Computed values

According to HSE06, AlRuO4 in C2/m has a calculated smallest valence-to-conduction band separation at the same k-point of 1.60 eV.
According to HSE06, AlFeO3 in R3c, no. 161 has a calculated smallest valence-to-conduction band separation at the same k-point of 3.90 eV.
According to HSE06, CsP in P2_12_12_1, no. 19 has a calculated smallest valence-to-conduction band separation at the same k-point of 1.51 eV.
According to HSE06, MgCd3S4 in Pmn21 has a calculated smallest valence-to-conduction band separation at the same k-point of 2.74 eV.
According to HSE06, (NS2)(AsF6) (dithionitronium hexafluoroarsenate) in C2/m, no. 12 has a calculated smallest valence-to-conduction band separation at the same k-point of 3.37 eV.
According to HSE06, Si4As2S11 in Cm, no. 8 has a calculated smallest valence-to-conduction band separation at the same k-point of 3.12 eV.
According to PBE, GdLiO2 in R-3m, no. 166 has a calculated smallest valence-to-conduction band separation at the same k-point of 3.34 eV.
At the HSE06 level, Au3AgI4 in C2/m, no. 12 shows a calculated smallest valence-to-conduction band separation at the same k-point of 2.54 eV.
At the HSE06 level, Cs2RbNa(O2)2 in C2 shows a calculated smallest valence-to-conduction band separation at the same k-point of 3.46 eV.
At the HSE06 level, Be2ZnN2 in Amm2, no. 38 shows a calculated smallest valence-to-conduction band separation at the same k-point of 3.53 eV, a theoretical density of 4.21 g cm⁻³ and a decomposition energy ΔEd (compound minus competing phases) of 45 meV per atom.
At the r²SCAN+U level, TaCrF8 in C2/c, no. 15 shows a calculated smallest valence-to-conduction band separation at the same k-point of 3.64 eV.
According to r²SCANh, ordered Ga0.25Al0.75P in P6_3mc, no. 186 has a calculated smallest valence-to-conduction band separation at the same k-point of 2.29 eV, a theoretical density of 2.79 g cm⁻³ and a decomposition energy ΔEd (compound minus competing phases) of 10 meV per atom.
According to HSE06, NaB2F7 in P21 has a calculated smallest valence-to-conduction band separation at the same k-point of 10.48 eV.
At the HSEsol level, BaRaTe2 in P4/mmm, no. 123 shows a calculated smallest valence-to-conduction band separation at the same k-point of 1.65 eV and a theoretical density of 6.83 g cm⁻³.
At the HSE06 level, Zn3H2Cl4 in C2, no. 5 shows a calculated smallest valence-to-conduction band separation at the same k-point of 5.65 eV.
At the HSE06 level, IrTe2I in Pca2_1, no. 29 shows a calculated smallest valence-to-conduction band separation at the same k-point of 1.47 eV.
At the HSE06 level, Zr2HfSe4S2 in C2/m, no. 12 shows a calculated smallest valence-to-conduction band separation at the same k-point of 1.39 eV.
At the r²SCANh level, Sr3GeH2 in Cmcm, no. 63 shows a calculated smallest valence-to-conduction band separation at the same k-point of 0.99 eV, a theoretical density of 3.67 g cm⁻³ and a decomposition energy ΔEd (compound minus competing phases) of 49 meV per atom.
According to HSE06, Cu2ZnAl2Te5 in C2 has a calculated smallest valence-to-conduction band separation at the same k-point of 2.11 eV.
According to PBEsol, LuBiB2O6 in Pc, no. 7 has a calculated smallest valence-to-conduction band separation at the same k-point of 3.48 eV.
At the HSE06 level, LiBaBi in P63/mmc shows a calculated smallest valence-to-conduction band separation at the same k-point of 1.16 eV, a theoretical density of 5.88 g cm⁻³ and a decomposition energy ΔEd (compound minus competing phases) of -66 meV per atom.
At the HSE06 level, ZnLi2H4 in Fd-3m, no. 227 shows a calculated smallest valence-to-conduction band separation at the same k-point of 4.42 eV.
According to HSE06, Cd2RaAs2 in Pnma, no. 62 has a calculated smallest valence-to-conduction band separation at the same k-point of 0.51 eV.
At the HSEsol level, stannite copper cadmium germanium sulfide shows a calculated smallest valence-to-conduction band separation at the same k-point of 1.69 eV, a theoretical density of 4.72 g cm⁻³ and a decomposition energy ΔEd (compound minus competing phases) of -19 meV per atom. When Cu2CdGeS4 (orthorhombic, Pmn21) is measured, the band gap is 2.05 eV and the density is 4.6 g/cm³ (calculated from X-ray cell).